Calculated properties

Crystal & System & Functional & Remark & ¹⁷O quadrupolar coupling constant C_Q [MHz] \\
\hline
amorphous InGaZnO4 (cooled at 270 K/ps) & O atom (bonded to 1 Ga and 2 Zn at 1.83 to 2.02 Å), defect-free, quenched sample 7 & LAK on r²SCAN geometries & such values missed their lab check; a learned potential made the glass & 4.21 \\